Simulation summary

Ge1 Si5 Ti3 in C2, (201) surface plane by DFT (r2SCAN) (remark: on (201), next to Si and Ti, at a higher saddle than the lowest, with the bond at 1.85 Å) => transition-state energy ETS for dissociative adsorption of N2 (r²SCAN) 0.11 eV